Calculated properties

[r2SCAN with HSE06 band edges] Sr2ScGaO5 (Ima2), La on Sr's site: charge-state transition level (-/+) referenced to the VBM = 3.80 eV, charge-state transition level (-/+) under the CBM = 0.71 eV
[r²SCAN] ScTa4C5 (R-3m), (0001) surface, ending in half a plane of Sc over C: work function Φ = 3.0 eV
[HSE06] cubic gallium arsenide (No. 216), Cu_i diffusion, zinc-blende, q = +1: 3D migration energy barrier E_m = 0.21 eV
[RPA+ on HSE06's orbitals] CdTe, As migration by the interstitial mechanism, zinc-blende, charge +1 (remark: this method missed its lab check): energy barrier for migration in three dimensions = 0.62 eV
[HSE06] m-hafnium oxide, Ca substitutional on Hf adjacent to a Ca substitutional on Hf (CaHf–CaHf) (remark: the host may rearrange around Ca_Hf–Ca_Hf(-2)): magnetic moment (q = -2) = 0 μ_B
[r2SCAN+U] NiAl2O4 (P4122), (110) surface, ending in half a plane of Al over Ni2Al2O6: sphere-integrated magnetic moment of the topmost nickel atoms = 1.66 μ_B
[HSE06] CuBSeS (Cc), F on S's site: charge-state transition level (-/+) referenced to the VBM = 1.44 eV, charge-state transition level (-/+) under the CBM = 0.94 eV
[r2SCAN+rVV10 with HSE06 band edges] tetragonal CuGa3As2Te2 (No. 115), Cr substitutional on Cu (CrCu), at the defect's most favorable μ limit: defect formation energy E^f for a mid-gap Fermi level = 1.17 eV